| Formula | Case | Functional | Remark | Result |
|---|---|---|---|---|
| AlN(0001) with 3/4 ML of F (1 ML = one per top-layer Al atom) | surface Al atom (bonded to 3 N and F; 1.8 Å below the adsorbate-free surface's top heavy atom; Al-N 1.86 to 1.93 Å, Al-F 1.90 Å) beside intact adsorbed AlCl3, adsorbate coverage of 1.00 per nm² | r2SCAN ΔSCF on r2SCAN+rVV10 geometries | its lab check passed, but had no case like this; the slab has an unscreened polarization field; partly dissociated, with a bond stretched by over 18%; the slab's own field lowers the top's lines by roughly 0.55 eV against the substrate's; at best metastable, as a reacted form is lower; a bond of the surface opens | Al 2p3/2 BE shift from the substrate signal 0.84 eV; initial-state Al 2p3/2 chemical shift referenced to the substrate signal 0.55 eV |
| Al2O3 (amorphous, bare surface) | surface Al atom (bonded to 4 O, and to F of the adsorbate; 1.1 Å below the adsorbate-free surface's top heavy atom) beside reacted WF6 (split into F5W (on Al and O) and F (on Al)), adsorbate coverage of 0.90 per nm² | HSE06 ΔSCF on r2SCAN+rVV10 geometries | its lab check passed, but had no case like this; one small patch, and a learned potential made the glass; other products may be lower | Al 2p3/2 BE shift from the substrate signal 0.51 eV |